Simulation summary

We ran r2SCAN meta-GGA on hexagonal B₁₁C₃N₁₀ (space group P6̄m2) and found that its formation energy per atom is -1.1 eV per atom.
When hexagonal LiPa₃O₈ (space group P6̄2c) is calculated with r2SCAN meta-GGA, the average volume per atom is 15 Å^3/atom.
When tetragonal TlInTeSe₄ (space group I4̄) is calculated with r²SCAN+rVV10, the bulk elastic modulus is 24 GPa.
When the (112) surface plane of tetragonal Fe₂MnAl (space group I4/mmm) is calculated with r2SCAN meta-GGA, the E_surf is 1.9 J m⁻².
We ran r2SCAN meta-GGA on rhombohedral Zr₃PS₄ (space group R3̄m) and found that its magnetic moment per atom is 0.0 μB/atom.
When triclinic Y₈O₇(O₂)₅ (space group P1̄) is calculated with HSE06 hybrid DFT, the theoretical bandgap energy is 5.3 eV.
When the (0001) surface of Ag48In15P (space group P-6m2) (slab: large) is calculated with BEEF-vdW, on RPBE's structures, the adsorption energy ΔE_H calculated with the BEEF-vdW functional is 0.00 eV, the adsorption energy ΔE_Cl calculated with the BEEF-vdW functional is -0.82 eV and the E_ads(H) − E_ads(Cl) (BEEF-vdW) is 0.82 eV.
When orthorhombic CaCdPd₂Sn₄O₁₂ (space group Pmmm) is calculated with HSE06 hybrid DFT, the theoretical bandgap energy is 1.6 eV.
When Cs2Th2As3 (space group R-3m) is calculated with rev-vdW-DF2, the theoretical bandgap energy is 0.0 eV.
When rhombohedral ScW₆O₁₂ (space group R3̄) is calculated with r2SCAN meta-GGA, the magnetic moment per atom is 0.0 μB/atom.
We ran r2SCAN meta-GGA on tetragonal Pb₂HfO₆ (space group P4₂/mnm) and found that its bulk elastic modulus is 171 GPa.
We ran r2SCAN meta-GGA on Nb3Co2Au3 (space group Pmma) and found that its magnetic moment per atom is 0.0 μB/atom.
We ran r2SCAN meta-GGA on tetragonal Co₅Pd₁₀B (space group I4) and found that its bulk elastic modulus is 172 GPa.
When TaWSi (space group Fmmm) is calculated with r2SCAN meta-GGA, the shear modulus is 124 GPa and the Young modulus is 322 GPa.
When monoclinic ZnBe₂S₃ (space group Cc) is calculated with r²SCAN, averaged at 300 K, over all directions, the direction-averaged hole mass is 0.75 m₀.
When HfTaSi2 (space group P21/m) is calculated with r2SCAN meta-GGA, the bulk elastic modulus is 184 GPa.
We ran r2SCAN meta-GGA on hexagonal ordered ZrFeGe₀.₅Si₀.₅ (space group P6̄) and found that its stabilisation energy of non-collinear magnetic order with respect to the lowest-energy collinear order is 0.0 meV per magnetic atom, its non-collinear energy gain ΔE at fixed cell and atomic positions is 0.0 meV per magnetic atom, its stabilisation energy of non-coplanar magnetic order with respect to the lowest-energy planar or collinear order is 0.0 meV per magnetic atom, its E(trial's own order) − E(lowest order found, collinear or not) is 0.0 meV per magnetic atom, its m_net per magnetic atom (spins free to rotate) is 0.00 μB and its magnetization allowing for noncollinear spins is 0.00 T.
When delafossite CuAlO2 (space group R-3m) is calculated with HSE06 hybrid DFT, the formation energy per atom is -2.2 eV per atom.
We ran r2SCAN meta-GGA on HfVOs (space group Imma) and found that its average volume per atom is 16 Å^3/atom.
Measurements on Ga0.75Al0.25N (alloy) find an optical gap of 4.2 eV (film, nanostructure, 10 K, approximate absorption edge, waveguide layer in GaN quantum dot heterostructure, photoluminescence excitation). When orthorhombic ordered Ga₀.₇₅Al₀.₂₅N (space group Pmn2₁) is calculated with HSE06 hybrid DFT, the theoretical bandgap energy is 3.8 eV.
When triclinic HoPSe₄ (space group P1̄) is calculated with r²SCAN+rVV10 (remark: 4f moments left out), the magnetic moment per atom is 0.0 μB/atom.
When N on O's site in AgAuSc2O4 (space group Pmmn) is calculated with the study of a defect (r²SCAN, against HSE06's band edges, with one trapped carrier's self-interaction removed), the formation energy of the defect with the Fermi level at mid-gap, under growth conditions that favour it is 4.35 eV.
We ran r²SCAN+rVV10 on GdO (space group P-3m1) and found that its formation energy per atom is -3.1 eV per atom.
We ran band alignment in G0W0 (on r²SCAN's bands) on the (001) surface plane of orthorhombic Sr₄YAlO₆Cl₂ (space group Pmma) and found that its G0W0 ionization potential of the most stable surface is 7.35 eV and its G0W0 electron affinity of the most stable surface is 1.28 eV.